Formula	Space group	System	Theory	Remark	Result
amorphous In-Ga oxide (In:Ga = 2:1)	-	In atom (bonded to 5 O at 2.03 to 2.23 Å), defect-free, quenched sample 5	r2SCAN	such values missed their lab check, which had only other elements; a learned potential made the glass; the sign means little, as η is near 1	¹¹⁵In C_Q 52 MHz; quadrupolar asymmetry 0.99
excess In atom in non-crystalline La₂Si₂O₇	-	E_F at midgap	r2SCAN	not checked against measurements; a learned potential made the glass	minimum-energy charge state q 1 e
initially bare α-quartz SiO2(0001), closed by siloxane bridges, then modified (added HCl: 7.0 per nm²)	-	recoil ejection of HCl from the surface, kick along the outward normal to the group HCl as a whole, which has no covalent bonds to the surface and whose Cl is outermost, 1.44 nm² cell at 0 K	r²SCAN molecular dynamics	not checked against measurements; it's so stretched that it may come apart	estimated asymptotic outward kinetic energy of ClH(ClH)₂ for an initial recoil energy of 0.3467 eV 0.07 eV; estimated asymptotic outward kinetic energy of ClH(ClH)₂ for an initial recoil energy of 0.4042 eV 0.09 eV
bixbyite O₃Y₂	-	complex formed by a Hf-on-Y substitution and a Hf-on-Y substitution, charge -1, spin 1/2, on the Y site with 6 O at a mean 2.28 Å and the Y site with 6 O at a mean 2.28 Å, about C1 symmetry, nucleus: Y with 6 O at 2.27 to 2.39 Å, with the most spin	HSE06	hardly checked against measurements for such a metal; the orbital term is left out, and may be large; the isotropic part lacks core polarization	isotropic HFCC of ⁸⁹Y -36.1 MHz; ⁸⁹Y dipolar hyperfine coupling constant T (A∥ = A_iso + 2T) -3.80 MHz
bilayer-stepped 4H-SiC(0001):H surface	-	reaction AlCH3(g) + H* → AlH(CH3)* (insertion in a surface bond) at a surface C atom at a step's edge, lateral cell area of 2.62 nm²	RPBE//r²SCAN+rVV10	not checked against measurements	E_ads of the unreacted molecule (negative = bound) 0.04 eV; E_rxn (product vs. separated reactants) -0.66 eV
hydroxylated m-HfO₂(1̄11) (2.3 terminal OH, 2.3 bridging OH and 2.3 H₂O per nm²)	-	reaction O-H* + Zr(NMe2)4 → O-Zr(NMe2)3* + HNMe2 (first ligand exchange), lateral cell area of 1.31 nm²	r²SCAN+rVV10	not checked against measurements; other bonds change too	E_ads of the unreacted molecule (negative = bound) -1.65 eV; net reaction energy including product desorption, from separated reactants to separated products -2.00 eV; reaction energy from separated reactants to adsorbed products, before desorption -1.88 eV
amorphous ternary oxide containing gallium and zinc in a mole ratio of 1 to 5	-	Zn atom (bonded to 4 O; 3.99 Å from the defect) at an O vacancy (charge +2; the missing O was bonded to 1 Ga and 2 Zn; nearest metals Zn at 1.8 Å, Zn at 1.8 Å, Ga at 2.9 Å, Zn at 3.1 Å and Zn at 3.5 Å)	r2SCAN	such values missed their lab check; a learned potential made the glass	nuclear quadrupole coupling constant C_Q of ⁶⁷Zn -26.1 MHz; quadrupolar asymmetry 0.25
zinc-blende GeSi	F-43m	Ir on Ge's site, ordered model, neutral, 1 unpaired electron, 1e20 defects/cm³	HSE06 (partly with r²SCAN force constants) + T-matrix and Boltzmann transport	the same calculation in r2SCAN missed its lab check; leaves out scattering by the defect's spin or reorientation; from a small supercell, whose images affect the defect strongly; the real, disordered material conducts heat much less well	mean phonon-defect scattering rate at 0.5 THz (force-constant perturbation only) 0.21 ns⁻¹; mean phonon-defect scattering rate at 1 THz (force-constant perturbation only) 6.1 ns⁻¹; mean phonon-defect scattering rate at 1.5 THz (force-constant perturbation only) 150 ns⁻¹; mean phonon-defect scattering rate at 2 THz (force-constant perturbation only) 170 ns⁻¹; mean phonon-defect scattering rate at 3 THz (force-constant perturbation only) 55 ns⁻¹; mean phonon-defect scattering rate at 4 THz (force-constant perturbation only) 56 ns⁻¹
SiHI₃ adsorbed on the TiSi₂ (131) facet terminated by silicon and titanium (C54 structure, a axis shortest, c axis longest)	-	-	detailed balance with unit sticking on RPBE//rev-vdW-DF2	the same calculation in rev-vdW-DF2 missed its lab check on binding energies; some starts fell apart, so it may be short-lived	log10(k_des/s⁻¹) at 200 °C 4.0; log10(k_des/s⁻¹) at 300 °C 6.2; log10(k_des/s⁻¹) at 400 °C 7.7
initially bare Mo(110), then modified (added Cl: 3.6 per nm²)	-	recoil ejection of MoCl from the surface, kick along the outward normal to the group MoCl as a whole with ligands that it shared with its neighbours, which has 10 Mo-Mo and 2 Cl-Mo bonds to the surface and whose Mo lies 1.92 Å below the highest atom, 0.84 nm² cell at 0 K, one trajectory after a recoil of 9.604 eV	r²SCAN molecular dynamics	-	vertical displacement of MoCl at 15.01 fs 0.55 Å; vertical displacement of MoCl at 30.72 fs 1.07 Å; vertical displacement of MoCl at 48.08 fs 1.58 Å; vertical displacement of MoCl at 64.49 fs 2.01 Å; vertical displacement of MoCl at 86.3 fs 2.51 Å; vertical displacement of MoCl at 113.36 fs 3.02 Å
CCHCHC adsorbed on Rh(211) precovered with 5.6 O per nm²	-	1.07 nm² cell	rev-vdW-DF2	the layer rearranges into a higher form than its reference, and a lower one may exist; the search may have missed a lower arrangement of the layer	net adsorbate charge (Bader partitioning of the electron density) -0.62 e; adsorption-induced work function change -0.44 eV; ω_max of the adsorbate (harmonic) 3064 cm^-1
ZrSiO4	I41/amd	Ce on Zr's site	DD-RSH-CAM	not checked against measurements	zero-phonon transition energy for hole capture by the q = -1 defect 4.65 eV; structural relaxation energy after a defect of charge -1 captures a hole 1.15 eV; ⟨ħω⟩ (h⁺ capture, initial q = -1) 88 meV; HR factor S, lower limit (h⁺ capture, charge state -1) 13.1; classical energy barrier for hole capture by multiphonon emission at charge -1 2.68 eV; luminescence peak if a centre of charge -1 captures a hole radiatively 3.50 eV
baddeleyite (O₂Zr)	-	complex formed by a Ge-on-Zr substitution and a Nb-on-Zr substitution, lowest-energy configuration for each charge state	HSE06	the supercell may bias an open shell's anisotropy; its two charges lie on unlike sites or axes; not checked against measurements	thermodynamic transition level ε(-1/-2) relative to the valence band maximum at a hydrostatic volumetric strain of -1.5% 4.260 eV; thermodynamic transition level ε(-1/-2) relative to the valence band maximum at a hydrostatic volumetric strain of +1.5% 4.157 eV; (-1/-2) charge transition level above the VBM at -2% biaxial strain in the (001) plane 4.464 eV; (-1/-2) charge transition level above the VBM at +2% biaxial strain in the (001) plane 4.004 eV; thermodynamic transition level ε(-1/-2) relative to the valence band maximum, uniaxial stress along [100] giving -1% strain 4.275 eV; thermodynamic transition level ε(-1/-2) relative to the valence band maximum, uniaxial stress along [100] giving +1% strain 4.125 eV
zincite (OZn)	-	As-on-O substitution, net spin moment: 2 μB for charge +1, 1 μB for charge 0	DD-r²SCAN + one-dimensional multiphonon theory with HSE06 coupling	the carrier changes its orbital on the way; from an extrapolated curve; depends on where the coupling is taken; such values missed their lab check badly, and real capture can be far faster	hole capture cross section by direct multiphonon emission at room temperature for the defect in charge state 0 1.3e-19 cm²
zinc-blende GaP	F-43m	Ru on Ga's site, charge +1, no free-carrier scattering, 1e20 defects/cm³	HSE06 (partly with r²SCAN force constants) + T-matrix and Boltzmann transport	the same calculation in r2SCAN missed its lab check on dopants that give free carriers; the defect's scattering is probably a little low; from a small supercell, whose images affect the defect strongly	mean phonon-defect scattering rate at 0.5 THz (force-constant perturbation only) 0.00085 ns⁻¹; mean phonon-defect scattering rate at 1 THz (force-constant perturbation only) 0.015 ns⁻¹; mean phonon-defect scattering rate at 1.5 THz (force-constant perturbation only) 0.15 ns⁻¹; mean phonon-defect scattering rate at 2 THz (force-constant perturbation only) 1.2 ns⁻¹; mean phonon-defect scattering rate at 3 THz (force-constant perturbation only) 16 ns⁻¹
amorphous ternary oxide containing indium and zinc in a mole ratio of 1 to 2	-	O atom (neighbours Zn at 1.96 Å (which has 4 O), In at 2.15 Å (5 O), In at 2.15 Å (4 O), Zn at 2.21 Å (5 O); 2.2 Å from the defect) at an O vacancy (charge +2; the missing O was bonded to 1 In and 3 Zn; nearest metals Zn at 2.0 Å, Zn at 2.1 Å, Zn at 2.5 Å, In at 2.8 Å and In at 2.9 Å)	LAK with a full core hole on r²SCAN geometries	such values missed their lab check; a learned potential made the glass; includes a lasting rearrangement of the glass	chemical shift of the O K absorption edge onset vs. the same atom with the defect absent 0.28 eV; shift of the intensity-weighted mean energy of the O K-edge absorption vs. the same atom with the defect absent -0.19 eV